When neutral Bᵢ in FeB-type SiTi in Pnma, #62 (32-atom host supercell, Si-rich regime) is calculated with DFT (PBE) (remark: doubtful: it includes the strain energy of another functional's geometry), the formation energy E_f is 1.53 eV. We ran DFT (PBEsol) on a neutral Ge interstitial in Ge3Si3N8 in P-6 (28-atom cell, from the pure elements) and found that its formation energy E_f is 4.85 eV. When neutral V_N in δ-HfN (32-atom host supercell, N-rich regime) is calculated with PET-OMAD-S (machine-learned potential), the formation energy E_f is 3.25 eV. We ran PET-OMat-S (machine-learned potential) on neutral V_Ta in Li₂NbO₆Ta in R3, #146 (40-atom supercell, elemental reference states) and found that its formation energy E_f is 17.29 eV. We ran vdW-DF-C09 on neutral V_Si (site 1 of 2) in C₂SiW in P3m1, #156 (32-atom supercell, elemental reference states) (remark: doubtful: it includes the strain energy of another functional's geometry) and found that its formation energy E_f is 6.09 eV. We ran DFT (PBE) on a neutral Ta vacancy in TaNb3C4 in P-6m2 (32-atom cell, from the pure elements) (remark: doubtful: it includes the strain energy of another functional's geometry) and found that its formation energy E_f is 4.35 eV. We ran DFT (PBE) on neutral V_O (next to 4 Ba and 2 Sr) in Ba₅O₆Sr in C2/m, #12 (24-atom supercell, elemental reference states) (remark: doubtful: it includes the strain energy of another functional's geometry) and found that its formation energy E_f is 6.12 eV. We ran DFT (r2SCAN) on neutral Cᵢ in CSi₃ in P3m1, #156 (36-atom host supercell, Si-rich regime) (remark: doubtful: it includes the strain energy of another functional's geometry) and found that its formation energy E_f is 1.54 eV. We ran DFT (LDA) on neutral V_In (site 3 of 3) in GaIn₅P₆ in P4̄m2, #115 (24-atom supercell, elemental reference states) and found that its formation energy E_f is 4.29 eV. When neutral Oᵢ in Tl in P6₃/mmc, #194 (referenced to the elemental phases, 36 atoms per supercell, biaxial ε_∥ = -1% in (0001)) is calculated with DFT (PBE), the formation energy E_f is -0.91 eV. We ran PET-OMat-S (machine-learned potential) on neutral Ag_S (next to 1 Ag and 3 Al) in AgAl₅S₈ in F4̄3m, #216 (28-atom supercell, elemental reference states) and found that its formation energy E_f is 3.44 eV. We ran DFT (PBEsol) on neutral P_As (site 1 of 5) in As₅In₆P in P1, #1 (24-atom supercell, elemental reference states) and found that its formation energy E_f is 0.02 eV. When neutral V_In (site 3 of 3) in AsGaInSb in Pm, #6 (24-atom supercell, elemental reference states) is calculated with DFT (PBEsol) (remark: doubtful), the formation energy E_f is 2.34 eV. We ran PET-OMAD-S (machine-learned potential) on neutral V_Ni (11-fold site) in Ni₂P in P31m, #157 (27-atom host supercell, P-rich regime) and found that its formation energy E_f is -0.20 eV. When neutral Fᵢ in GaN₆Sc₅ in P3̄m1, #164 (48-atom supercell, elemental reference states) is calculated with SevenNet-l3i5 (machine-learned potential), the formation energy E_f is -1.02 eV. When neutral Pd_Se in PdSe₂ in Pa3̄, #205 (24-atom host supercell, Pd-rich regime) is calculated with MACE-MPA-0 (machine-learned potential), the formation energy E_f is 0.25 eV. We ran DFT (PBEsol) on neutral Ni_Se in ullmannite-type NiSbSe (24-atom supercell, elemental reference states) and found that its formation energy E_f is 2.07 eV. We ran DFT (PBEsol) on a neutral Mn-on-Ga antisite in Heusler Co2MnGa in Fm-3m (32-atom cell, from the pure elements) (remark: doubtful: it includes the strain energy of another functional's geometry) and found that its formation energy E_f is 1.15 eV. When a neutral Bi vacancy in TlBiSeTe in R3m (28-atom cell, from the pure elements) is calculated with DFT (PBE) (remark: doubtful: it includes the strain energy of another functional's geometry), the formation energy E_f is 2.32 eV. When a neutral Zr vacancy in ZrGa3 in C2/m (32-atom cell, Zr-rich) is calculated with DFT (PBE), the formation energy E_f is 2.43 eV. When a neutral Ag vacancy in cuprite-type Ag2O in Pn-3m (48-atom cell, Ag-rich) is calculated with DFT (r2SCAN), the formation energy E_f is 1.00 eV. When neutral V_Pt in Pt₂Si in Fmmm, #69 (+1.2% biaxial (110) strain, 24-atom supercell, Pt-rich conditions) is calculated with SevenNet-0 (machine-learned potential), the formation energy E_f is 1.09 eV. We ran DFT (LDA) on neutral V_Mo (site 1 of 2) in Mo₂ReS₈W in Pmm2, #25 (24-atom supercell, elemental reference states) (remark: doubtful: it includes the strain energy of another functional's geometry) and found that its formation energy E_f is 6.57 eV. When neutral V_Fe in CoFe₂Ni in P4/mmm, #123 (32-atom supercell, elemental reference states) is calculated with PET-OMat-S (machine-learned potential), the formation energy E_f is 1.34 eV.